Calculated properties

formula, space group, case, functional, energy relative to the unstrained cell [meV/atom], "mean in-plane stress, positive in tension [GPa]"
TiHf2GeO8, "Cm, #8", "(001)-plane biaxial strain: +1%, cell clamped out of plane", SevenNet-0 (machine-learned potential), 2.940, 3.464
ZrHfSSe3, "P3m1, #156", "(0001)-plane biaxial strain: +1.5%, cell clamped out of plane", PBE+D3(BJ), 4.592, 2.080
NbTaSSe3, "P3m1, #156", +1.5% (0001) biaxial strain, PBE+D3(BJ), 5.723, 3.150
WTaC2, "P4/mmm, #123", -1.5% (001) biaxial strain, PET-OMAD-S (machine-learned potential), 11.62, -12.12